Crystal  Symmetry  Case  Method  BEEF-vdW ensemble spread in ΔE_ads(CH3) [eV]
As4 Cu3 Mn4  I-42m  (101) facet  the study of adsorption in BEEF-vdW (on RPBE's structures)  0.20
Cu2 P2 Sc1  P-3m1  (01-11) facet  the study of adsorption in BEEF-vdW (on RPBE's structures)  0.10